Calculated properties

Al₂Ga₈Ag in No. 123 | r2SCAN meta-GGA | 11 component of the elastic stiffness tensor in Voigt notation 85.6 GPa | 12 component of the elastic stiffness tensor in Voigt notation 55.1 GPa | 13 component of the elastic stiffness tensor in Voigt notation 58.7 GPa | 33 component of the elastic stiffness tensor in Voigt notation 72.9 GPa | 44 component of the elastic stiffness tensor in Voigt notation -0.2 GPa | 66 component of the elastic stiffness tensor in Voigt notation 16.9 GPa
ZnCo₃Zr₃ in No. 63 | r2SCAN meta-GGA | imaginary part of the interband dielectric function at 3 eV 16 | imaginary part of the interband dielectric function at 5 eV 9.0